Computed values

Crystal, Symmetry, Method, Result
δ-Lu6UO12, -, DFT-r2SCAN, highest lattice vibrational frequency 735 cm^-1; first moment of the normalized phonon density of states 314 cm^-1; TD derived from the average phonon frequency 603 K; largest gap in the phonon spectrum 58 cm^-1; ZPE 58.4 meV per atom; isochoric specific heat capacity (298 K) 0.257 J/(g K)
skutterudite EuFe4P12, -, DFT-r2SCAN, highest lattice vibrational frequency 423 cm^-1; first moment of the normalized phonon density of states 302 cm^-1; TD derived from the average phonon frequency 580 K; largest gap in the phonon spectrum 15 cm^-1; ZPE 56.3 meV per atom; isochoric specific heat capacity (298 K) 0.472 J/(g K)
ZrSnO3, "R-3, rhombohedral", r2SCAN+rVV10, highest lattice vibrational frequency 678 cm^-1; highest zone-centre LO frequency 677 cm^-1; first moment of the normalized phonon density of states 313 cm^-1; TD derived from the average phonon frequency 600 K; largest gap in the phonon spectrum 9 cm^-1; ZPE 58.2 meV per atom
NiAs-type CrSe, -, DFT-r2SCAN, highest lattice vibrational frequency 245 cm^-1; first moment of the normalized phonon density of states 143 cm^-1; TD derived from the average phonon frequency 274 K; largest gap in the phonon spectrum 0 cm^-1; ZPE 26.5 meV per atom; isochoric specific heat capacity (298 K) 0.365 J/(g K)